monoclinic (P21/c) ZrO2 with Si on 3.12% of the cation sites and Sn on 3.12% of the cation sites, stress-free, one quasi-random Zr30SiSnO64 cell; LDA; εr^S (static, mean): 18.9; lowest principal low-frequency permittivity at constant strain, electronic plus ionic: 15.8; intermediate principal value of the clamped static dielectric tensor: 19.4; ε_max^S (static, largest principal value): 21.4
β-Si3N4(0001) with surface densities of 6.0 nm⁻² for OH and 6.0 nm⁻² for NH, ordered monolayer of the aminosilane C15H35NOSi (O-H* + R-SiMe2(NMe2) → O-SiMe2R* + HNMe2, R = 11-hydroxyundecyl), 2 molecules per nm², 1 per cell; rev-vdW-DF2 (remark: this kind of calculation missed its lab check); SAM thickness (uncoated surface's top atom to molecules' top atom, H atoms excluded): 7.7 angstrom